Computed values

Y2Mg3Ag2 (#12)
functional: r2SCAN meta-GGA
interband ε2 (0.5 eV): 73
interband ε2 (0.75 eV): 50
interband ε2 (1 eV): 42
interband ε2 (1.25 eV): 28
interband ε2 (1.5 eV): 24
interband ε2 (2 eV): 15

La2NSe (#160)
functional: r2SCAN meta-GGA
interband ε2 (0.5 eV): 0.00
interband ε2 (0.75 eV): 0.57
interband ε2 (1 eV): 3.0
interband ε2 (1.25 eV): 6.5
interband ε2 (1.5 eV): 9.1
interband ε2 (2 eV): 3.8

Mg5Bi (#65)
functional: r2SCAN meta-GGA
interband ε2 (0.5 eV): 75
interband ε2 (0.75 eV): 47
interband ε2 (1 eV): 51
interband ε2 (1.25 eV): 35
interband ε2 (1.5 eV): 24
interband ε2 (2 eV): 19

Y4Ir2Zn (#166)
functional: r2SCAN meta-GGA
interband ε2 (0.5 eV): 51
interband ε2 (0.75 eV): 28
interband ε2 (1 eV): 20
interband ε2 (1.25 eV): 17
interband ε2 (1.5 eV): 16
interband ε2 (2 eV): 12